Simulation summary

According to PBE+D3+SOC, a two-dimensional (2D) nanosheet of SnGeSe4 has an EA of 5.39 eV.